{"compound": "TbTiVN4", "space_group": "P212121", "method": "r2SCAN", "density ρ [g cm⁻³]": 5.69}
{"compound": "PO2F", "space_group": "P2_12_12_1, No. 19", "method": "derived from diffusion Monte Carlo on cohesion (with LDA's fixed nodes) and from the RPA on formation and cohesion (on r²SCAN's orbitals)", "RPA underestimation of the cohesive energy [eV per atom]": 0.32}